Q: What does CCSD(T)//ωB97X-D3(BJ) give for the gas-phase dissociation ZrClI → ZrCl + I (remark: not checked against measurements; a ground state's spin is unsure)?
A: The energy required to break the bond at T = 0 K is 3.97 eV.

Q: What does B2GP-PLYP-D3(BJ)//ωB97X-D3(BJ) give for the gas-phase dissociation CuCp(C2Me2) → CuCp + MeC≡CMe (C2Me2: 2-butyne) (remark: not checked against measurements)?
A: The energy required to break the bond at T = 0 K is 1.82 eV.

Q: What does B2GP-PLYP-D3(BJ)//ωB97X-D3(BJ) give for the loss of NH3 from GaH(NH3) to give GaH in the gas phase (remark: not checked against measurements)?
A: The energy required to break the bond at T = 0 K is 0.39 eV.

Task: estimate the CCSD(T)//ωB97X-D3(BJ) result for the gas-phase dissociation Mg(OH)(OEt) → Mg(OEt) + OH (remark: not checked against measurements).
Answer: energy required to break the bond at T = 0 K 4.71 eV